Computed values

DFT-PBEsol run on Ca2Mg3La (P4/mmm) finished: lowest optical phonon at the zone centre (negative if imaginary) = 78.16 cm⁻¹, resistivity from phonons at 300 K (in the basal plane) = 55.26 μΩ cm, resistivity from phonons at 300 K (along c) = 93.02 μΩ cm, electron-phonon coupling constant λ = 0.822, electrons' mean free path at 300 K = 4.052 nm
DFT-PBEsol run on Ag2ZnSiS2TeSe (Cm) finished: shear modulus (Hill average) = 18.43 GPa, Young's modulus (Hill average) = 50.09 GPa, highest zone-centre vibration of the computed cell = 442.9 cm⁻¹, energy of mixing from Ag2ZnSiS2Se2 and Ag2ZnSiS2Te2 in the Fmm2 structure = -2.090 meV/atom, Poisson's ratio (Hill average) = 0.359, longitudinal speed of sound in a polycrystal = 3.996 km/s
DFT-r2SCAN run on ordered Mg0.2Hg0.8Se0.2Te0.8 (Imm2), under 2 GPa finished: longest distance from Hg to its first shell of neighbours = 2.804 Å, change in volume = -4.297 %
DFT-PBEsol run on MgIn2SeS3 (P1), +2.4% uniaxial strain along [100] (remark: without LO-TO splitting) finished: top optical phonon = 338 cm-1
DFT-PBEsol run on SrLaPd2As2 (P-3m1) finished: bulk modulus = 84 GPa
PBEsol+DMFT run on MgAgAs-type TiPtGe, under uniaxial strain of +2% in the [111] direction finished: largest lasting moment of a d shell in the paramagnet = 0.034 μB, largest instantaneous moment of a d shell = 1.573 μB
HSE06+D3(BJ) run on ordered Sn0.5Ge0.5S0.5Se1.5 (Pm) finished: calculated band gap = 0.66 eV
r²SCAN+rVV10 run on C (Fd-3m) finished: calculated smallest direct gap = 5.842 eV; vs measured: smallest direct gap = 7.3 eV (diamond, 298 K)